Q: What does r2SCAN give for Ti$_2$Ni$_2$Rh$_2$GaAl (P-4m2)?
A: The wavelength (dip in reflectance) is 440 nm and the reflectance (dip in reflectance) is 50 %.

Task: estimate the r2SCAN result for Y$_{10}$Sn$_3$As$_3$ (P-62m).
Answer: states at the Fermi level per eV per atom of its element (Y 4d) 0.81, states at the Fermi level per eV per atom of its element (Sn 5s) 0.005, states at the Fermi level per eV per atom of its element (Sn 5p) 0.082, states at the Fermi level per eV per atom of its element (As 4s) 0.004 and states at the Fermi level per eV per atom of its element (As 4p) 0.052

Task: estimate the r2SCAN+U result for BaCuInF$_7$ (C2/c).
Answer: site moments (Cu) 0.79 μB

Task: estimate the r2SCAN result for UFeB$_4$ (Pbam).
Answer: formation energy -0.50 eV/atom

Task: estimate the r2SCAN result for Dy$_3$CoGaSe$_7$ (P6$_3$).
Answer: distance to the next valence band of its spin 0.00 eV

Task: estimate the r2SCAN result for CaMgNi4 (F-43m).
Answer: calculated band gap 0.00 eV

Task: estimate the r2SCAN result for SrGe(PO4)2 (C2/c).
Answer: electron density of states mass 0.67 m_e, effective density of conduction states at 300 K 1.4e+19 per cm³, distance to the next conduction band 0.27 eV, hole mass 2.2 m_e, hole density of states mass 2.8 m_e and effective density of valence states at 300 K 1.2e+20 per cm³

Task: estimate the r2SCAN result for Mg3PdAu2 (P4/mmm).
Answer: colour CIELAB (L*) 92, colour CIELAB (a*) 0.00, colour CIELAB (b*) 1 and colour CIELAB (C*) 2